Formula, Space group, Method, Result
manganese hexafluorozirconate, C2/m, r2SCAN+U+rVV10, mean atoms-in-molecules (AIM) basin volume for Mn 10.4 Å³; mean atoms-in-molecules (AIM) basin volume for Zr 9.9 Å³; mean atoms-in-molecules (AIM) basin volume for F 15.0 Å³
YPt2Au, I4/mmm, r2SCAN, mean atoms-in-molecules (AIM) basin volume for Y 12.7 Å³; mean atoms-in-molecules (AIM) basin volume for Pt 20.2 Å³; mean atoms-in-molecules (AIM) basin volume for Au 19.3 Å³
MnCu4Zn, P4/mmm, r2SCAN, mean atoms-in-molecules (AIM) basin volume for Mn 11.4 Å³; mean atoms-in-molecules (AIM) basin volume for Cu 12.7 Å³; mean atoms-in-molecules (AIM) basin volume for Zn 12.0 Å³
CsIF4, I4/mcm, r2SCAN, mean atoms-in-molecules (AIM) basin volume for Cs 36.6 Å³; mean atoms-in-molecules (AIM) basin volume for I 25.8 Å³; mean atoms-in-molecules (AIM) basin volume for F 18.1 Å³
potassium ferricyanide, P21/c, r2SCAN, mean atoms-in-molecules (AIM) basin volume for K 21.3 Å³; mean atoms-in-molecules (AIM) basin volume for Fe 7.8 Å³; mean atoms-in-molecules (AIM) basin volume for C 11.4 Å³; mean atoms-in-molecules (AIM) basin volume for N 24.1 Å³
Hf2Co, Pnma, r2SCAN, mean atoms-in-molecules (AIM) basin volume for Hf 16.0 Å³; mean atoms-in-molecules (AIM) basin volume for Co 21.7 Å³
Cs3SbBr6, P42/m, r2SCAN+rVV10, mean atoms-in-molecules (AIM) basin volume for Cs 37.9 Å³; mean atoms-in-molecules (AIM) basin volume for Sb 20.2 Å³; mean atoms-in-molecules (AIM) basin volume for Br 40.0 Å³
Ra2Sr2Sb2O, I4/mmm, r2SCAN+rVV10, mean atoms-in-molecules (AIM) basin volume for Ra 35.3 Å³; mean atoms-in-molecules (AIM) basin volume for Sr 19.4 Å³; mean atoms-in-molecules (AIM) basin volume for Sb 55.9 Å³; mean atoms-in-molecules (AIM) basin volume for O 18.0 Å³
C20H36N4O4P2S4, P-1, r2SCAN+rVV10, mean atoms-in-molecules (AIM) basin volume for C 9.4 Å³; mean atoms-in-molecules (AIM) basin volume for H 6.4 Å³; mean atoms-in-molecules (AIM) basin volume for P 4.6 Å³; mean atoms-in-molecules (AIM) basin volume for O 14.4 Å³; mean atoms-in-molecules (AIM) basin volume for N 13.7 Å³; mean atoms-in-molecules (AIM) basin volume for S 34.6 Å³
trirutile cobalt antimonate, -, r2SCAN+U, mean atoms-in-molecules (AIM) basin volume for Co 8.9 Å³; mean atoms-in-molecules (AIM) basin volume for Sb 9.0 Å³; mean atoms-in-molecules (AIM) basin volume for O 12.5 Å³
Ca3Ti2Si3O12 garnet, -, r2SCAN+U, mean atoms-in-molecules (AIM) basin volume for Ca 11.3 Å³; mean atoms-in-molecules (AIM) basin volume for Ti 8.1 Å³; mean atoms-in-molecules (AIM) basin volume for Si 2.9 Å³; mean atoms-in-molecules (AIM) basin volume for O 13.9 Å³
Zr2Ti5Co2Rh, P4/mbm, r2SCAN, mean atoms-in-molecules (AIM) basin volume for Zr 18.8 Å³; mean atoms-in-molecules (AIM) basin volume for Ti 12.1 Å³; mean atoms-in-molecules (AIM) basin volume for Co 20.0 Å³; mean atoms-in-molecules (AIM) basin volume for Rh 25.3 Å³
Ba3HfRu2O9, P63/mmc, r2SCAN, mean atoms-in-molecules (AIM) basin volume for Ba 21.8 Å³; mean atoms-in-molecules (AIM) basin volume for Hf 9.7 Å³; mean atoms-in-molecules (AIM) basin volume for Ru 10.3 Å³; mean atoms-in-molecules (AIM) basin volume for O 12.4 Å³
C8H18Cl3FeN2O6, C2, r2SCAN+U+rVV10, mean atoms-in-molecules (AIM) basin volume for N 8.8 Å³; mean atoms-in-molecules (AIM) basin volume for H 4.3 Å³; mean atoms-in-molecules (AIM) basin volume for Fe 8.1 Å³; mean atoms-in-molecules (AIM) basin volume for C 7.2 Å³; mean atoms-in-molecules (AIM) basin volume for O 16.1 Å³; mean atoms-in-molecules (AIM) basin volume for Cl 33.5 Å³
Fr2NbOF5, I4mm, r2SCAN, mean atoms-in-molecules (AIM) basin volume for Fr 40.8 Å³; mean atoms-in-molecules (AIM) basin volume for Nb 8.8 Å³; mean atoms-in-molecules (AIM) basin volume for O 18.4 Å³; mean atoms-in-molecules (AIM) basin volume for F 17.0 Å³
IrPd4Al5, P4/mmm, r2SCAN, mean atoms-in-molecules (AIM) basin volume for Ir 24.3 Å³; mean atoms-in-molecules (AIM) basin volume for Pd 21.5 Å³; mean atoms-in-molecules (AIM) basin volume for Al 6.0 Å³
Hf2ZrNi9, P4/mmm, r2SCAN, mean atoms-in-molecules (AIM) basin volume for Hf 11.9 Å³; mean atoms-in-molecules (AIM) basin volume for Zr 11.9 Å³; mean atoms-in-molecules (AIM) basin volume for Ni 12.9 Å³
K2Sc2P2O, I4/mmm, r2SCAN, mean atoms-in-molecules (AIM) basin volume for K 22.2 Å³; mean atoms-in-molecules (AIM) basin volume for Sc 10.3 Å³; mean atoms-in-molecules (AIM) basin volume for P 37.3 Å³; mean atoms-in-molecules (AIM) basin volume for O 13.9 Å³
Li5SbSe4, Immm, r2SCAN, mean atoms-in-molecules (AIM) basin volume for Li 4.0 Å³; mean atoms-in-molecules (AIM) basin volume for Sb 22.0 Å³; mean atoms-in-molecules (AIM) basin volume for Se 42.7 Å³
Zr2FeAg, P4/mmm, r2SCAN, mean atoms-in-molecules (AIM) basin volume for Zr 15.8 Å³; mean atoms-in-molecules (AIM) basin volume for Fe 18.8 Å³; mean atoms-in-molecules (AIM) basin volume for Ag 23.5 Å³
Bi2InTaO7, Imma, r2SCAN, mean atoms-in-molecules (AIM) basin volume for Bi 17.6 Å³; mean atoms-in-molecules (AIM) basin volume for In 12.0 Å³; mean atoms-in-molecules (AIM) basin volume for Ta 8.9 Å³; mean atoms-in-molecules (AIM) basin volume for O 13.6 Å³
KCu(HSeO3)2Br, P2/c, r2SCAN+U, mean atoms-in-molecules (AIM) basin volume for K 20.0 Å³; mean atoms-in-molecules (AIM) basin volume for Cu 10.3 Å³; mean atoms-in-molecules (AIM) basin volume for H 1.5 Å³; mean atoms-in-molecules (AIM) basin volume for Se 15.4 Å³; mean atoms-in-molecules (AIM) basin volume for Br 37.2 Å³; mean atoms-in-molecules (AIM) basin volume for O 15.5 Å³
Ca2Mg3Cd, P63/mmc, r2SCAN, mean atoms-in-molecules (AIM) basin volume for Ca 17.6 Å³; mean atoms-in-molecules (AIM) basin volume for Mg 23.7 Å³; mean atoms-in-molecules (AIM) basin volume for Cd 55.3 Å³
manganese(III) carbonate, P1, r2SCAN+U, mean atoms-in-molecules (AIM) basin volume for Mn 8.9 Å³; mean atoms-in-molecules (AIM) basin volume for C 3.3 Å³; mean atoms-in-molecules (AIM) basin volume for O 15.0 Å³